crystal & system & functional & remark & highest occupied energy level in the top half of the slab with respect to vacuum [eV] \\
\hline
diamond(111), with one H on each top C atom, after replacing 9.1 H per nm² by F & A = 0.88 nm² per surface cell & r2SCAN+rVV10 & this method missed its lab check on level shifts & -6.34 \\